Computed values

Calculations on Y2S2Se [Immm] with HSEsol yield a computed band gap of 2.7 eV.
With r²SCAN, we obtain for LuGaAl2O6 [R3m] a mass per unit volume of 6.244 g/cm3, an avg. NN distance r_NN of 1.935 Å, a unit-cell edge length a of 3.193 Å, a unit cell dimension c of 35.66 Å and an average of the 6 shortest interatomic distances from the Lu site of 2.176 Å.
Calculations on TiIr7 [Fm-3m] (-2% biaxial strain in the (001) plane) with r²SCAN yield a mean atomic volume of 14 Å³ per atom.
Calculations on ZrCuGeSi [No. 129] with HSE06 yield a computed band gap of 0.0 eV.